First-principles data

formula & symmetry & case & theory & remark & result \\
\hline
CaTiO3 (perovskite) & - & (111) film at 0% biaxial strain, space group Pmn21, pseudocubic axes a ≤ b ≤ c & GGA-PBEsol & not checked against measurements; functionals disagree on whether it's polar & mean Ti polar displacement along the a axis 0.000 angstrom; average b-axis polar displacement of titanium atoms 0.037 angstrom; polar displacement parallel to c averaged over titanium sites 0.037 angstrom \\
gaseous Rh(MeCp)(CO)2⁻ & - & doublet, anion of: dicarbonyl(methylcyclopentadienyl)rhodium & ωB97X-D3(BJ) & - & min. Hirshfeld spin pop., single carbonyl ligand 0.13; highest integrated spin density on one carbonyl ligand (Hirshfeld partitioning) 0.20 \\
Si & - & Au–F complex (Au_Si–F_i), charge -1, spin 1/2, about Cs symmetry, nucleus: Si with 4 Si at 2.34 to 2.37 Å, 5.93 Å from the atom with the most spin, mean of 2 alike & DD-PBE0 on HSE06 geometries & sensitive to the k-mesh; the isotropic part lacks core polarization & isotropic hyperfine constant a(²⁹Si) -25.6 MHz; axial spin-dipolar term b of the ²⁹Si A-tensor (A∥ = a_iso + 2b) -3.05 MHz \\
Mo & Im-3m, #229 & Mo-site Pt impurity at the mixed dislocation (b = 1/2⟨111⟩, character angle 71°), Burgers vector 1/2⟨111⟩, line along ⟨111⟩, glide plane (110), one defect per 8.1 Å of line & GGA-PBEsol & the same calculation in r2SCAN missed its lab check in other metals & binding energy to the dislocation (positive = attractive) 0.87 eV \\
amorphous InGaZnO4 of low density (5.53 g/cm³) & - & O atom (bonded to 3 Ga; 3.60 Å from the defect) at an O vacancy (charge +2; the missing O was bonded to 3 In and 1 Ga; nearest metals Ga at 2.1 Å, In at 2.3 Å, In at 2.6 Å, In at 2.6 Å and Ga at 3.3 Å) & HSE06 on r2SCAN geometries & such values missed their lab check; a learned potential made the glass; includes a lasting rearrangement of the glass & ¹⁷O C_Q 4.69 MHz \\
gas-phase DI channel e⁻ + ReO2H → 2e⁻ + ReO2⁺ + H & - & - & CCSD(T)//ωB97X-D3(BJ) & not checked against measurements; a ground state's spin is unsure & minimum energy thermochemically required for the reaction at 0 K 12.44 eV \\
Ba-substituted perovskite SrZrO3 (2 Ba on Sr sites per 8 formula units) & - & one quasi-random cell, stress-free, space group P21/m, pseudocubic axes a ≤ b ≤ c & PBEsol on r2SCAN+rVV10 geometries & this method missed its lab check & clamped-ion permittivity ε_∞,a 4.72; b-axis optical permittivity 4.73; optical permittivity ε_∞ along c 4.77 \\
gaseous Si(OMe)3(StBu)⁺ & - & doublet, cation of: (tert-butanethiolato)trimethoxysilane & ωB97X-D3(BJ) & - & charge on the Si atom from Hirshfeld population analysis (HPA) 0.55 e; q_Hirshfeld per OCH₃ ligand -0.04 e; Hirshfeld charge on the tert-butanethiolato ligand 0.57 e; net Hirshfeld spin population at the Si site 0.03; ρ_spin(Hirshfeld) per OMe ligand 0.02; Hirshfeld spin population on the tert-butanethiolato ligand 0.93 \\
free-standing Hf0.5Zr0.5O2 slab (parent phase: tetragonal P42/nmc, orientation: (110), cation layers: 4) & - & indexed on a 3.6 × 3.6 × 5.2 Å cell, Hf and Zr in alternate planes, with 2 × (O replaced by 2 F) on each face per 26 Å² cell & r2SCAN+rVV10 & not checked against measurements; the film left that phase as it relaxed, and what it became depends on the search & average Bader charge on the cations of cation plane 1, counting inwards from the surface (mean of the two sides) 2.77 e; average Bader charge on the cations of cation plane 2, counting inwards from the surface (mean of the two sides) 2.66 e \\
clean ruthenium (0001) surface & - & reaction [C6H17N2Si]* + Ta(NMe2)5 → NMe2* + [C6H17N2Si]Ta(NMe2)4* (Ta(NMe2)5 = pentakis(dimethylamido)tantalum) at a full inhibitor layer of bis(dimethylamino)dimethylsilane (bound by SiMe2(NMe2)2 → SiC6H17N2* + ½ H2; 1.9 per nm²), less one molecule per cell,, 1.57 nm² cell, gas at 10 Pa & transition-state theory on r2SCAN+rVV10 & not checked against measurements; a structure isn't fully relaxed; from a constrained structure, not a true saddle; the final products' energy is unknown; with estimated vibrations & log10 of the net turnover frequency in s⁻¹ at 150 °C, neglecting competing reactions -29.5; log10 of the net turnover frequency in s⁻¹ at 250 °C, neglecting competing reactions -25.1; log10 of the net turnover frequency in s⁻¹ at 350 °C, neglecting competing reactions -22.2 \\
gas-phase dissociative ionization e⁻ + BH2(OEt) → BH(OEt)⁺ + H + 2 e⁻ & - & - & PBE0-D3(BJ)//ωB97X-D3(BJ) & not checked against measurements & minimum energy thermochemically required for the reaction at 0 K 10.53 eV \\
m-ZrO2 & - & Nb–H complex (Nb_Zr–H_i), charge 0, C1 symmetry, local vibrational mode: the 2nd highest of 3 & RPBE at r2SCAN's lattice & - & vibrational frequency in the harmonic approximation 1174 cm^-1 \\